DFT results

According to rev-vdW-DF2, atomic O on the Rh(100) surface (the most weakly bound atom of an adsorbed layer of 10.4 O atoms/nm² (6 per cell), with the others left on the surface, most stable site) (remark: the layer reconstructs the surface, and other reconstructions may be lower) has a magnitude of the largest host-atom displacement from all O in the simulation cell of 1.41 angstrom and a host deformation energy E<sub>def</sub> (per cell, all O atoms combined) of 1.71 eV.
According to rev-vdW-DF2, interstitial nitrogen just below the Al/Sc-terminated (111) surface of Al<sub>3</sub>Sc (N coverage of 1.1 atoms/nm², most favorable site 2.15 to 4.3 Å beneath the surface) has a largest shift in a host atom's position of 0.17 angstrom and a strain energy in the host matrix of 0.15 eV.
According to rev-vdW-DF2, interstitial fluorine just below the Al/Ir-terminated (110) surface of IrAl (F coverage of 2.0 atoms/nm², most favorable site 2.15 to 4.3 Å beneath the surface) has a largest shift in a host atom's position of 0.50 angstrom and a strain energy in the host matrix of 2.75 eV.
According to rev-vdW-DF2, the O penetration TS at Al<sub>3</sub>Ti(110) (Al-terminated) (θ_O = 1.4 atoms/nm², between the lowest surface minimum and the lowest subsurface minimum at depth ≤ 2.15 Å) has a largest shift in a host atom's position of 0.50 angstrom and a strain energy in the host matrix of 0.63 eV.
At the rev-vdW-DF2 level, interstitial phosphorus just below the Ni/Si-terminated (111) surface of NiSi (axes b < a < c, 1.3 P atoms/nm², most stable site up to 2.15 Å deep) (remark: metastable, as a structure with a displaced host atom lies over 1 eV lower) shows a largest shift in a host atom's position of 1.03 angstrom and a strain energy in the host matrix of 2.58 eV.
According to rev-vdW-DF2, atomic N on the ferromagnetic Co(0001) surface (nitrogen in the energetically favored site, area density 2.1 nm⁻²) has a largest shift in a host atom's position of 0.08 angstrom and a strain energy in the host matrix of 0.12 eV.
According to rev-vdW-DF2, atomic N on the Ru(10-10) surface (1.4 N atoms/nm², most stable site) has a largest shift in a host atom's position of 0.09 angstrom and a strain energy in the host matrix of 0.17 eV.
At the rev-vdW-DF2 level, subsurface C_i in Mo(110) (C coverage of 1.8 atoms/nm², most favorable site 2.15 to 4.3 Å beneath the surface) shows a largest shift in a host atom's position of 0.52 angstrom and a strain energy in the host matrix of 1.59 eV.
At the rev-vdW-DF2 level, P adsorbed on Si-terminated CoSi<sub>2</sub>(111) (phosphorus in the energetically favored site, area density 2.0 nm⁻²) shows a largest shift in a host atom's position of 0.25 angstrom and a strain energy in the host matrix of 0.38 eV.
According to rev-vdW-DF2, subsurface H_i in Pt(111) (H coverage of 2.1 atoms/nm², most favorable site 2.15 to 4.3 Å beneath the surface) has a largest shift in a host atom's position of 0.11 angstrom and a strain energy in the host matrix of 0.16 eV.
According to rev-vdW-DF2, atomic oxygen incorporated interstitially just below the Al-terminated (001) facet of θ-CuAl<sub>2</sub> (7 O* per cell, areal density 9.6 nm⁻², weakest-binding one moved to its minimum-energy site 2.15–5 Å under the surface, other O* staying adsorbed) (remark: the layer reconstructs the surface, and other reconstructions may be lower; a whole plane shifted sideways, so it may depend on the slab's size) has a magnitude of the largest host-atom displacement from all O in the simulation cell of 0.90 angstrom and a host deformation energy E<sub>def</sub> (per cell, all O atoms combined) of 2.24 eV.
According to rev-vdW-DF2, subsurface C interstitial at the Al-terminated RuAl(100) surface (C coverage of 1.4 atoms/nm², most favorable site 2.15 to 4.3 Å beneath the surface) has a largest shift in a host atom's position of 0.49 angstrom and a strain energy in the host matrix of 1.35 eV.
At the rev-vdW-DF2 level, the transition state for diffusion of N into the stepped Ir(211) surface (N coverage 1.4 atoms/nm², between the most stable subsurface sites at depths of up to 2.15 Å and 2.15–4.3 Å) shows a largest shift in a host atom's position of 0.36 angstrom and a strain energy in the host matrix of 2.01 eV.
At the rev-vdW-DF2 level, the O penetration TS at Mo<sub>3</sub>Si(110) (Si-terminated) (θ_O = 1.5 atoms/nm², between the lowest surface minimum and the lowest subsurface minimum at depth ≤ 2.15 Å) shows a largest shift in a host atom's position of 0.48 angstrom and a strain energy in the host matrix of 1.89 eV.
At the rev-vdW-DF2 level, subsurface interstitial H under the Ru/Si-terminated CsCl-type RuSi(110) surface (1.4 H atoms/nm², most stable site up to 2.15 Å deep) shows a largest shift in a host atom's position of 0.46 angstrom and a strain energy in the host matrix of 0.47 eV.
At the rev-vdW-DF2 level, Si adsorbed on Al-terminated Al<sub>3</sub>Ta(110) (silicon in the energetically favored site, area density 1.4 nm⁻²) (remark: metastable, as a structure with a displaced host atom lies lower) shows a largest shift in a host atom's position of 0.35 angstrom and a strain energy in the host matrix of 0.36 eV.
At the rev-vdW-DF2 level, atomic Cl on the Si-terminated tetragonal MoSi2(112) surface (chlorine in the energetically favored site, area density 1.2 nm⁻²) shows a largest shift in a host atom's position of 0.12 angstrom and a strain energy in the host matrix of 0.06 eV.
At the rev-vdW-DF2 level, the O penetration TS at IrSi(011) (Si-terminated) (axes b < a < c, 1.3 O atoms/nm², between its most stable site up to 2.15 Å deep and that 2.15 to 4.3 Å deep) shows a largest shift in a host atom's position of 0.64 angstrom and a strain energy in the host matrix of 1.35 eV.
At the rev-vdW-DF2 level, subsurface H_i in W(110) (H coverage of 1.8 atoms/nm², most favorable site 2.15 to 4.3 Å beneath the surface) shows a largest shift in a host atom's position of 0.10 angstrom and a strain energy in the host matrix of 0.21 eV.
At the rev-vdW-DF2 level, the transition state for diffusion of H into the Ni-terminated δ-Ni2Si(100) surface (axes b < a < c, 1.9 H atoms/nm², between its most stable site on the surface and that up to 2.15 Å deep) shows a largest shift in a host atom's position of 0.52 angstrom and a strain energy in the host matrix of 0.17 eV.
At the rev-vdW-DF2 level, the transition state for O penetration into the Cu(111) surface (θ_O = 2.0 atoms/nm², between the lowest surface minimum and the lowest subsurface minimum at depth ≤ 2.15 Å) shows a largest shift in a host atom's position of 0.38 angstrom and a strain energy in the host matrix of 1.14 eV.
According to rev-vdW-DF2, subsurface interstitial C under the Nb(110) surface (1.6 C atoms/nm², most stable site up to 2.15 Å deep) has a largest shift in a host atom's position of 0.65 angstrom and a strain energy in the host matrix of 1.02 eV.
At the rev-vdW-DF2 level, the O penetration TS at NiSi<sub>2</sub>(111) (Si-terminated) (θ_O = 2.0 atoms/nm², between the lowest surface minimum and the lowest subsurface minimum at depth ≤ 2.58 Å) shows a largest shift in a host atom's position of 0.45 angstrom and a strain energy in the host matrix of 1.41 eV.
At the rev-vdW-DF2 level, the TS for H penetration into the Al/Ni-terminated NiAl(110) surface (θ_H = 10.0 nm⁻² (7 atoms/cell), least-bound adatom between its lowest on-surface minimum and its lowest subsurface minimum at depth ≤ 2.15 Å, rest of the adlayer still adsorbed) shows a magnitude of the largest host-atom displacement from all H in the simulation cell of 0.36 angstrom and a host deformation energy E<sub>def</sub> (per cell, all H atoms combined) of 0.94 eV.